a-HfO2 with an OH site density of 6.7 sites/nm², reaction C7H5O2* + H* → PhCOOH at a full inhibitor layer of benzoic acid (bound by PhCOOH + OH* → C7H5O2* + H2O; 5.0 per nm²), 1.19 nm² cell by ωB97M-V//r2SCAN+rVV10 (remark: r2SCAN+rVV10 missed its lab check on layers' densities and losses; one patch of a glass that a learned potential made) → activation energy 1.00 eV, reaction energy ΔE, products in the adsorbed state 0.73 eV, reaction energy after desorption of the gaseous product 2.05 eV, E_des of the gaseous product 1.32 eV
bare cubic TaN(100), distorted, reaction MoOCl4 → MoOCl3* + Cl*, 1.54 nm² cell by r2SCAN+rVV10 (remark: this method missed its lab check on barriers; a bond of the adsorbed molecule is much longer than in the gas; a structure isn't fully relaxed; other bonds change too; the ideal slab's distortion is peculiar to this cell) → activation barrier from the adsorbed state 0.42 eV
W(110) with a (2×1) overlayer of 0.5 ML O in threefold hollow sites, reaction Ru(tmm)(CO)3 → Ru(CO)3* + tmm* (Ru(tmm)(CO)3 = tricarbonyl(trimethylenemethane)ruthenium), 1.13 nm² cell by rev-vdW-DF2//r2SCAN+rVV10 (remark: r2SCAN+rVV10 missed its lab check on barriers; a bond of the adsorbed molecule is much longer than in the gas; a lower, reacted state exists; a structure isn't fully relaxed; the saddle covers only part of the step; the saddle may be that of another motion) → activation barrier from the adsorbed state 0.99 eV
TiN(111), with a full layer of O in the places of the next N, and H on one O in three, reaction Ru(PhEt)(Et-chd) → Ru(PhEt)* + Et-chd (with further changes of bonds; Ru(PhEt)(Et-chd) = (1-ethyl-1,4-cyclohexadiene)(ethylbenzene)ruthenium), 0.93 nm² cell by optB88-vdW//r2SCAN+rVV10 (remark: r2SCAN+rVV10 missed its lab check on barriers; crowded by its periodic images; from a constrained structure, not a true saddle) → activation barrier from the adsorbed state 1.30 eV
a-SiO2 (4.1 OH/nm²) bearing O-WCl4* from O-H* + WCl5 → O-WCl4* + HCl, reaction WCl4* + H2 → WHCl3* + HCl, 1.45 nm² cell by optB88-vdW//r2SCAN+rVV10 (remark: not checked against measurements; one patch of a glass that a learned potential made; the precursor's own reaction is doubtful; the saddle may be that of another motion; the slab has a lower form) → activation barrier from the adsorbed state 1.00 eV, TS energy relative to separated reactants 0.91 eV
β-Si3N4(0001) with 6.0 OH and 6.0 NH per nm², carrying the product of O-H* + Mo(MeCp)(CO)2(NO) → O-Mo(CO)2(NO)* + MeCpH, reaction Mo(CO)2(NO)* + H2 → MoH(CO)2(NO)* + H* (with that H on an atom that held the fragment), 1.50 nm² cell by rev-vdW-DF2//r2SCAN+rVV10 (remark: not checked against measurements; the precursor's own reaction is doubtful; the slab has a lower form) → activation barrier from the adsorbed state 1.15 eV, TS energy relative to separated reactants 0.97 eV, reaction energy from the separated reactants to the adsorbed products 0.68 eV
bare Cu(111), reaction 2 PC8H18O3* → PC8H18O2* + PC8H17O3* + HO* at a full inhibitor layer of octylphosphonic acid (bound by OctPO3H2 → PC8H18O3* + ½ H2; 5.4 per nm²), 1.48 nm² cell by r2SCAN+rVV10 (remark: this method missed its lab check on layers' densities and losses; a lower path may exist; other bonds change too) → activation energy 2.62 eV
OH-terminated a-MoO3 (4.1 OH/nm²) as a model for molybdenum native oxide, reaction C4H12NSi* + H2 → C4H13NSi + H* at a full inhibitor layer of bis(dimethylamino)dimethylsilane (bound by SiMe2(NMe2)2 + H* → SiC4H12N* + C2H7N; 2.0 per nm²), 1.46 nm² cell by HSE06-D3(BJ)//r2SCAN+rVV10 (remark: r2SCAN+rVV10 missed its lab check on layers' densities and losses; from a constrained structure, not a true saddle; one patch of a glass that a learned potential made) → activation barrier from the adsorbed state 1.82 eV, TS energy relative to separated reactants 1.67 eV
Si-OH/Ge-H-terminated Si0.5Ge0.5(100), every dimer having OH on its Si and H on its Ge, on alternate sides of the row, reaction MoOCl4 → MoOCl3* + Cl* (opening one of the surface's Si-Ge bonds), 1.22 nm² cell by optB88-vdW//r2SCAN+rVV10 (remark: r2SCAN+rVV10 missed its lab check on barriers; a lower path may exist; an electron probably moves on adsorption; one random arrangement of the alloy; the saddle covers only part of the step; the saddle may be that of another motion) → activation barrier from the adsorbed state 1.39 eV
bare a-Al2O3, reaction [C6H5N]H* + Ru(EtCp)2 → [C6H5N]Ru(EtCp)* + EtCpH (Ru(EtCp)2 = bis(ethylcyclopentadienyl)ruthenium) at a full inhibitor layer of aniline (bound by aniline → C6H6N* + H*; 2.7 per nm²), less one molecule per cell,, 1.11 nm² cell by r2SCAN+rVV10 (remark: not checked against measurements; crowded by its periodic images; one patch of a glass that a learned potential made) → activation barrier from the adsorbed state 3.75 eV
Ru (0001), bare, reaction C9H22NO3Si* → C9H21NO3Si + H* at a full inhibitor layer of (3-aminopropyl)triethoxysilane (bound by APTES → SiC9H22NO3* + ½ H2; 1.3 per nm²), 1.57 nm² cell by optB88-vdW//r2SCAN+rVV10 (remark: r2SCAN+rVV10 missed its lab check on layers' densities and losses) → activation energy 0.59 eV, reaction energy ΔE, products in the adsorbed state -0.22 eV, reaction energy after desorption of the gaseous product 2.98 eV, E_des of the gaseous product 3.20 eV
Si(100)-(2×1):H with one H per dimer atom, reaction Si-H* + Mo(NtBu)2(NMe2)2 → Si-NMe2* + MoH(NtBu)2(NMe2) (Mo(NtBu)2(NMe2)2 = bis(tert-butylimido)bis(dimethylamido)molybdenum), 2.36 nm² cell by r2SCAN+rVV10 (remark: this method missed its lab check on barriers; a lower path may exist) → activation barrier from the adsorbed state 0.87 eV, TS energy relative to separated reactants 0.19 eV
amorphous TiO2 with 4.1 OH per nm², reaction Ru(acac)2(CO)2 → Ru(acac)2(CO)* + CO (Ru(acac)2(CO)2 = bis(acetylacetonato)dicarbonylruthenium), 1.46 nm² cell by rev-vdW-DF2//r2SCAN+rVV10 (remark: r2SCAN+rVV10 missed its lab check on barriers; a lower, reacted state exists; one patch of a glass that a learned potential made) → activation barrier from the adsorbed state 1.70 eV